Calculated properties

At the HISS level, Hf2ZrC in C2/m shows a calculated bandgap energy of 0.00 eV.

According to HSE06+D3(BJ), monoclinic Ag1 Ga1 P2 S6 in #5 has a calculated bandgap energy of 2.05 eV.

At the HSE06 level, rocksalt GaN shows a calculated bandgap energy of 1.87 eV. Measurements on GaN (2H, P63mc) find a band gap of 3.39 eV (direct).

According to r²SCAN, monoclinic C1 Si7 in #8 has a calculated bandgap energy of 0.00 eV.

At the HISS+SOC level, monoclinic Al1 Lu1 O7 Si2 in #5 shows a calculated bandgap energy of 7.75 eV.

At the rev-vdW-DF2 level, CaSbS2Br in C2/m shows a calculated bandgap energy of 1.59 eV.

At the HSE06+D3(BJ) level, 1T-HfS2 in #164 (+2.4% shear deformation between [1-100] and [11-20]) shows a calculated bandgap energy of 1.79 eV. When unstrained HfS2 (P-3m1) is measured, the band gap is 1.96 eV.

According to HSE06, Sr2Au3Ge in R-3m (+1.5% biaxial strain in the (0001) plane) has a calculated bandgap energy of 0.00 eV.